{"compound": "Pm-3m HfRu(100) on P42/mnm SnO2(100), fit 3", "method": "r2SCAN+rVV10", "shortest film–substrate distance [angstrom]": 1.99, "interface dipole potential [eV]": -1.14}
{"compound": "niobium gallium nitride Nb2GaN", "space_group": "P63/mmc", "method": "r2SCAN", "ρ_calc [g/cc]": 8.10, "energy relative to competing phases [meV per atom]": 82, "energy of cohesion [eV/atom]": 5.93, "N(E_F) [per eV per atom]": 0.28}
{"compound": "WC-type TaC", "method": "r2SCAN", "maximum magnetic moment on an individual atom [μB]": 0.26, "μ_0M [T]": 0.33, "absolute value of the spin polarization at E_F [%]": 10}
{"compound": "Fm-3m CaS(100) on Pnma Sb2S3(101), fit 2", "method": "r2SCAN+rVV10 with HSE06 band edges", "ΔE_v (CaS relative to Sb2S3) [eV]": 0.347, "ΔE_c (CaS relative to Sb2S3) [eV]": 1.96}
{"compound": "orthorhombic PtGe2(110)/antifluorite Na2Te(110) stack", "method": "r2SCAN+rVV10", "remark": "this method failed a lab check: work of separation", "work of separation W_sep [J/m2]": 0.555}
{"compound": "film of cubic CsBr(110) on cubic BaSnO3(100)", "method": "r2SCAN+rVV10 with HSE06 band edges", "ΔE_v (CsBr relative to BaSnO3) [eV]": -0.308, "ΔE_c (CsBr relative to BaSnO3) [eV]": 2.67}
{"compound": "film of cubic RbCl(100) on rhombohedral TlSbTe2(10-14)", "method": "r2SCAN+rVV10 with HSE06 band edges", "ΔE_v (RbCl relative to TlSbTe2) [eV]": -3.48, "ΔE_c (RbCl relative to TlSbTe2) [eV]": 2.70}
{"compound": "cubic Si(100)/orthorhombic Gd3NbO7(010) stack", "method": "r2SCAN+rVV10", "work of separation W_sep [J/m2]": 1.31, "shortest film–substrate distance [angstrom]": 1.67, "interface dipole potential [eV]": 1.28}
{"compound": "hexagonal TiB2(0001)/cubic ZnS(110) stack", "method": "r2SCAN+rVV10", "remark": "this method failed a lab check: work of separation", "work of separation W_sep [J/m2]": 3.08}
{"compound": "ZnO/Mg0.375Zn0.625O on Al0.5625Ga0.4375N(10−10)", "method": "HSE06 with spin–orbit coupling", "remark": "this method failed a lab check: barrier for holes", "ΔE_v (ZnO relative to Mg0.375Zn0.625O) [eV]": 0.404}
{"compound": "rhombohedral CuRhO2(10-14)/monoclinic ZrSe3(001) stack", "method": "r2SCAN+rVV10", "work of separation W_sep [J/m2]": 0.164, "shortest film–substrate distance [angstrom]": 2.69, "interface dipole potential [eV]": 0.512}
{"compound": "Cu contact to In2AsP(110)", "method": "r2SCAN", "interfacial energy σ [J/m2]": 0.969}
{"compound": "Rh(001) on Al2O3(01−12) (corundum structure)", "method": "r2SCAN+rVV10", "vertical distance across the interface [angstrom]": 1.99}
{"compound": "In0.125Ga0.875As0.1875Sb0.8125/In0.125Al0.1875Ga0.6875As0.125Sb0.875 on GaSb(001)", "method": "HSE06 with spin–orbit coupling", "ΔE_c (In0.125Al0.1875Ga0.6875As0.125Sb0.875 relative to In0.125Ga0.875As0.1875Sb0.8125) [eV]": 0.263, "ΔE_v (In0.125Ga0.875As0.1875Sb0.8125 relative to In0.125Al0.1875Ga0.6875As0.125Sb0.875) [eV]": 0.0497, "calculated bandgap of In0.125Ga0.875As0.1875Sb0.8125 [eV]": 0.355, "calculated bandgap of In0.125Al0.1875Ga0.6875As0.125Sb0.875 [eV]": 0.667}
{"compound": "Ta(110) on BeAl2O4(100) (olivine type)", "method": "r2SCAN+rVV10", "remark": "this method failed a lab check: a work of adhesion's change between two substrates", "work of separation W_sep [J/m2]": 2.01, "work of adhesion (lesser of the work of separation and twice the metal surface energy) [J/m2]": 2.01, "Young's contact angle [deg]": 107}
{"compound": "cubic NaCl(100) covered by cubic FeCo(110)", "method": "r2SCAN+rVV10 with HSE06 band edges", "remark": "this method failed a lab check: a barrier's change between two metals on one substrate", "n-type Schottky barrier height [eV]": 2.62, "p-type Schottky barrier height [eV]": 4.06}